Within r2SCAN+SOC, SrCa3Zn2 (space group P4mm) is found to have a calculated band gap of 0.00 eV.
Within HSE06, tetragonal Pt$_{4}$GeSi (space group P4mm, No. 99) is found to have a calculated band gap of 0.00 eV.
Within r2SCAN, orthorhombic Cd$_{3}$MgSeTe$_{3}$ (space group Amm2, No. 38) is found to have a calculated band gap of 1.18 eV.
orthorhombic Rh$_{5}$Mo$_{3}$ (space group Amm2, No. 38) was studied in HSE12, where its calculated band gap equals 0.00 eV.